DFT results

Q: What does r²SCAN give for orthorhombic Ru$_2$Sn$_3$Pb (Fmm2, no. 42)?
A: The ΔH$_f$ is 0.00 eV atom⁻¹.

Task: estimate the HSE06 result for tetragonal Nb$_3$Mn$_2$Ag (P4/mmm, no. 123).
Answer: ΔH$_f$ 0.53 eV atom⁻¹

Q: What does rev-vdW-DF2 give for monoclinic ZrSnS$_3$Se (Cm, no. 8)?
A: The ΔH$_f$ is -0.98 eV atom⁻¹.

Q: What does rVV10 give for monoclinic C$_2$H$_8$CdI$_2$N$_4$Te$_2$ (P2$_1$/c, no. 14)?
A: The ΔH$_f$ is -0.26 eV atom⁻¹.

Task: estimate the GGA-PBEsol result for tetragonal PbSnO$_2$Br$_2$ (P4mm, no. 99) (remark: doubtful: it includes the strain energy of another functional's geometry).
Answer: ΔH$_f$ -1.00 eV atom⁻¹

Q: What does r²SCAN give for hexagonal SmZn$_5$ (P6/mmm, no. 191)?
A: The ΔH$_f$ is -0.29 eV atom⁻¹.

Task: estimate the TM result for triclinic Pt$_7$Co$_4$ (P$\bar{1}$, no. 2) (remark: doubtful: it includes the strain energy of another functional's geometry).
Answer: ΔH$_f$ -0.05 eV atom⁻¹

Q: What does HSE06 give for trigonal Ta$_2$TiSiC$_4$ (P3m1, no. 156)?
A: The ΔH$_f$ is -0.11 eV atom⁻¹.

Q: What does GGA-PBEsol give for triclinic MnGa$_2$S$_2$Se$_2$ (P1, no. 1)?
A: The ΔH$_f$ is -0.57 eV atom⁻¹.

Task: estimate the GGA-PBEsol result for rhombohedral MgLa$_2$SiO$_6$ (R$\bar{3}$, no. 148).
Answer: ΔH$_f$ -3.31 eV atom⁻¹

Task: estimate the WC result for orthorhombic ScSnF$_5$ (Immm, no. 71) (remark: doubtful: it includes the strain energy of another functional's geometry).
Answer: ΔH$_f$ -3.16 eV atom⁻¹

Task: estimate the PET-OMat-S (machine-learned potential) result for orthorhombic Co$_5$NiSn$_6$ (Cmmm, no. 65).
Answer: ΔH$_f$ 0.12 eV atom⁻¹

Q: What does optB88-vdW give for Ti2ZrSiGe5 (C2) (remark: doubtful: it includes the strain energy of another functional's geometry)?
A: The ΔH$_f$ is -0.39 eV atom⁻¹.

Q: What does HSE06 give for Ga2B3N5 (Cm)?
A: The ΔH$_f$ is -0.74 eV atom⁻¹.

Task: estimate the GGA-PBEsol result for orthorhombic CuIrNi$_2$Al$_4$ (Pmm2, no. 25).
Answer: ΔH$_f$ -0.63 eV atom⁻¹

Q: What does r²SCAN give for monoclinic Na$_4$Y$_2$ScInSe$_8$ (C2/m, no. 12)?
A: The ΔH$_f$ is -1.70 eV atom⁻¹.

Q: What does rSCAN give for tetragonal CsBH$_2$F$_2$ (P$\bar{4}$m2, no. 115) (Pmm2 configuration, 0% heteroatomic pairs) (remark: doubtful: it includes the strain energy of another functional's geometry)?
A: The ΔH$_f$ is -1.84 eV atom⁻¹.

Q: What does r²SCAN give for rhombohedral SiGe$_7$N$_{16}$ (R$\bar{3}$, no. 148) (remark: doubtful)?
A: The ΔH$_f$ is 0.04 eV atom⁻¹.

Task: estimate the HSE06 result for Ta5Cu (P4/mmm).
Answer: ΔH$_f$ 0.08 eV atom⁻¹

Q: What does r²SCAN-L give for tetragonal CuAlBr$_4$ (I$\bar{4}$, no. 82)?
A: The ΔH$_f$ is -1.06 eV atom⁻¹.

Q: What does r²SCAN give for Mg4IrNiIn2 (P-6m2)?
A: The ΔH$_f$ is -0.26 eV atom⁻¹.

Q: What does r²SCAN+rVV10 give for TiWSe4 (P2/m)?
A: The ΔH$_f$ is -0.80 eV atom⁻¹.

Task: estimate the LDA result for tetragonal MgZnSnAl$_2$ (I4mm, no. 107) (remark: doubtful: it includes the strain energy of another functional's geometry).
Answer: ΔH$_f$ 0.03 eV atom⁻¹

Task: estimate the mBEEF result for rhombohedral MgLaPd$_4$In$_2$ (R$\bar{3}$m, no. 166) (remark: doubtful: it includes the strain energy of another functional's geometry).
Answer: ΔH$_f$ -0.79 eV atom⁻¹